| crystal | symmetry | case | method | remark | result |
|---|---|---|---|---|---|
| Pt2Sn2S7Te | Cm | - | MACE-MPA-0+D3(BJ) (machine-learned potential) | - | formation energy from the elements -0.45 eV per atom |
| AuK | Fm-3m | - | GGA-PBEsol | without LO-TO splitting | top zone-centre optical mode 98 cm⁻¹ |
| Mg2IrPtCu4 | I4/mmm | - | WC | - | mean density of states in a window of roughly ±0.2 eV centred on E_F 0.324 states/eV per atom |
| Y2Sr2O5 | C2/m | in the unit cell of Sr2Sc2O5 | r²SCAN | without LO-TO splitting | top zone-centre optical mode 707 cm⁻¹ |
| SnHgCu2SeSTe2 | P1 | - | mBEEF | - | mean density of states in a window of roughly ±0.4 eV centred on E_F 0.123 states/eV per atom |
| Ag2B2Te3Se | C2 | - | HSE | doubtful: the cell and its end members may not have kept one structure | energy relative to the composition-weighted average of AgBSe2 and AgBTe2 in their I-42d forms 9.468 meV per atom |
| fergusonite NbLaO4 | - | -1.2% equibiaxial strain in (001) | PET-OMAD-S (machine-learned potential) | - | strain-induced change in total energy 1.740 meV per atom; average of the two in-plane principal stresses (tension taken as positive) -1.570 GPa |
| TaVPt6 | Cmmm | +2.4% biaxial strain in the (001) plane | PET-OMat-S (machine-learned potential) | - | lowest ω_opt(Γ) (< 0 if imaginary) 39.64 cm⁻¹ |
| PbCl2 | P21/m | +1% biaxial strain in the (100) plane | HSE | without LO-TO splitting | top zone-centre optical mode 187 cm⁻¹ |
| AgNi4 | R-3m | in the unit cell of Pd4Ag | GGA-PBEsol | - | mean nearest-neighbour (NN) spacing 2.566 Å; average nearest-neighbor distance at the 12-coordinate Ni site 2.722 Å |
| Li6SbAs | P4/mmm | 1/1 SL | N12-SX | - | calculated bandgap energy 1.11 eV |
| Pd2LiH | Fd-3m | - | GGA-PBEsol | - | bulk modulus 84 GPa |